Computed values

compound  case  theory  remark  excess energy per unit surface area vs. the bulk and free H₂ molecules [J m-2]
4H-germanium(10-11) surface  10.9 Å film, hydrogen-capped  LDA  doubtful: it includes the strain energy of another functional's geometry  0.344